N12 predicts that the (100) surface plane of BaMgAg [I4/mmm] (film thickness 4.7 Å) has a work function of 2.37 eV. EV93 gives the (11-20) surface plane of Y2SnC [P63/mmc] (film thickness 9.0 Å) a work function of 2.59 eV. GGA-PBEsol predicts that the (001) surface plane of lanthanum cobaltite [Pnma] (film thickness 10.8 Å) (remark: doubtful) has a work function of 4.92 eV. r²SCAN gives the (001) surface plane of Pt5P2 [C2/c] (film thickness 11.0 Å) a work function of 4.83 eV. r²SCAN predicts that the (10-10) surface plane of MgIn2 [P-62m] (film thickness 9.7 Å) has a work function of 3.71 eV. optPBE-vdW predicts that the (010) surface of Ti2Pd3 [Cmcm] (9.4 Å film) has a work function of 4.56 eV. r²SCAN predicts that a (100) film of NbNiAs (about 9 Å thick, with P for the outermost As) has a work function of 4.86 eV. MS-B86bl gives a nanosheet of TaNbCSe2 [P3m1] (2 layers thick) (remark: doubtful: the differences between the cells may be largely numerical noise or rounding) a work function of 4.91 eV. SG4 gives the (110) surface plane of Sc4Ru3Si [P4/mmm] (film thickness 11.4 Å) a work function of 4.08 eV. GGA-PBEsol gives the (001) surface of Pd6NiIn5 [Immm] (19.4 Å film) a work function of 4.46 eV. GGA-PBEsol predicts that the (100) surface plane of BaFeCoP2 [I-4m2] (film thickness 7.4 Å) has a work function of 3.97 eV. SOGGA gives the (10-10) surface plane of Mg3RhCu2In3 [P-62m] (film thickness 13.1 Å) a work function of 4.08 eV. r²SCAN gives the (010) surface plane of V3Mo [Cmcm] (film thickness 4.2 Å) a work function of 4.54 eV. LDA gives the (001) surface plane of Ca8Y [I4/mmm] (film thickness 8.2 Å) a work function of 2.55 eV. GGA-PBEsol gives a (11-20)-oriented slab of Ce2In (around 8 angstroms thick, outermost cerium swapped out for lanthanum) a work function of 3.16 eV. GGA-PBEsol gives the (100) surface of LaSb2 [P4/nmm] (4.5 Å film) a work function of 3.75 eV. GGA-PBEsol predicts that the (110) surface plane of ordered Zr0.2Ti0.8Fe [P4/mmm] (film thickness 6.3 Å) has a work function of 4.43 eV. AM05 gives the (010) surface plane of LaY2RhPd2Sn3 [Amm2] (film thickness 6.5 Å) a work function of 2.78 eV. HSE12s predicts that a (001)-oriented slab of Y3Sc2 (thickness ≈ 8 Å, indexed as {11-21} in the underlying hexagonal cell) has a work function of 3.20 eV. PBEsol+SOC predicts that a (001)-oriented slab of MgTaGe (ca. 14 Å thick, in the ordered crystal's own setting, outermost Mg sites occupied by In) has a work function of 4.56 eV. r²SCAN+D3(BJ) gives the (101) surface plane of Y5Sc4In4 [I4/m] (film thickness 13.2 Å) a work function of 3.15 eV. HSE06 predicts that the (100) surface plane of CaRhGa3 [I4mm] (film thickness 12.6 Å) (remark: doubtful: the cell's symmetry or starting geometry may have kept it from a lower structure) has a work function of 3.65 eV. rev-vdW-DF2 gives the (001) surface plane of Pd8AuSn2 [Immm] (film thickness 17.9 Å) a work function of 5.02 eV. r²SCAN predicts that the (100) surface plane of CaMgAg5 [I-4m2] (film thickness 3.5 Å) (remark: doubtful) has a work function of 4.18 eV.